Calculated properties

Calculations on a (010) slab of ScZn2Zr [Cmcm] (slab thickness = 9.3 Å) with BEEF-vdW yield a work function of 4.05 eV.

Calculations on a (11-20) slab of Hf3O [P6_322] (slab thickness = 5.5 Å) with HISS yield a work function of 3.12 eV.

With DFT (PBEsol), we obtain for a (100) slab of Au2In7Sr3 [C2/m] (slab thickness = 5.0 Å) a work function of 3.60 eV.

Calculations on a (100) slab of Ag2Au [Immm] (slab thickness = 10.0 Å) with HSE06 hybrid DFT yield a work function of 4.35 eV.